{"formula": "4H-silicon carbide", "case": "Ti in an interstitial position, 4H polytype, charge +3, spin 1/2, about Cs symmetry, nucleus: C with 4 Si at 1.90 to 2.04 Å and 1 Ti at 2.06 Å, 2.06 Å from the atom with the most spin, mean of 2 alike", "xc": "DD-PBE0 on HSE06 geometries", "isotropic ¹³C hyperfine coupling a [MHz]": -2.50, "axial ¹³C hyperfine coupling b (A∥ = a + 2b) [MHz]": 5.76, "net spin on the atom (in its Voronoi cell) [electrons]": 0.062}
{"formula": "cubic diamond (carbon)", "case": "As–vacancy pair, charge +1, spin 1, about D3d symmetry, nucleus: C with 4 C at 1.51 to 1.56 Å, 1.51 Å from the atom with the most spin, mean of 12 alike", "xc": "PBEsol on HSE06 geometries", "isotropic ¹³C hyperfine coupling a [MHz]": -1.50, "axial ¹³C hyperfine coupling b (A∥ = a + 2b) [MHz]": 0.93, "net spin on the atom (in its Voronoi cell) [electrons]": 0.013}